Calculated properties

[r2SCAN+rVV10] H-covered GaN(0001), with one Sc atom in the nearest like top site that isn't bonded to the site, reaction H* + H* → H2(g) (recombinative desorption) at two neighbouring top atoms (Ga-H and Ga-H), H-covered to 0.75 monolayer, 1.05 nm² periodic surface cell (remark: the initial surface has a lower form): ΔE_ZPE of the reaction, with the products at infinite separation = -0.14 eV
[r2SCAN+rVV10] H-terminated diamond(111) with one H per top C atom, etch step (*C)3CH + F(g) → (*C)3C• + HF(g) (F• taking H), 0.88 nm² slab cell: change in zero-point energy from the separated reactants to the separated products = -0.09 eV
[r2SCAN+rVV10] Si0.5Ge0.5(100)-(2×1), with one H on each dimer atom, etch step H(g) → H (on the site's neighbour Si), with the surface's Si-Si parted (the first reaction of H• near the Ge-Si back bond of (*Ge)(*Si)(*SiH)GeH), near the site: one Si that starts bonded to Si at 2.34, Si at 2.36, Si at 2.39 and Ge at 2.40 Å, 1.22 nm² cell (remark: one random arrangement of the alloy): zero-point term in the energy of reaction, referenced to the separated reactants = 0.19 eV
[r2SCAN+rVV10] hydroxylated wurtzite ZnO(0001) (5.6 nm⁻² bridging OH), etch step *Zn + *OH + HF(g) + HF(g) → *Zn-F + HF(g) + H2O(g) (HF turning OH into H2O, with a second HF as the proton's relay), A_cell = 1.08 nm² (remark: the polar slab has an unscreened field): change in zero-point energy from isolated reactants to isolated products = 0.03 eV